DFT results

tungstyl chloride [Pmc2₁] / rev-vdW-DF2 (remark: has imaginary modes) / d_min(Cl-O): 2.909 Å / d_min(Cl-W): 2.308 Å / closest O–O separation: 2.699 Å / d_min(O-W): 1.769 Å